Computed values

DD-PBE0 gives interstitial oxygen in low-density amorphous InGaZnO4 (5.24 g/cm³) (at a site where it rests at charge 0 as a peroxide ion, with O bonded to Ga at 1.93 Å, Zn at 2.25 Å, In at 2.48 Å, and O bonded to Zn at 2.11 Å, In at 2.15 Å, Zn at 2.38 Å) (remark: a learned potential made the glass; not checked against measurements, and a related check on crystals missed; one site in one model) a (2−/0) thermodynamic transition level below the conduction band edge of 1.68 eV and a (2−/0) thermodynamic transition level above the valence band edge of 2.24 eV.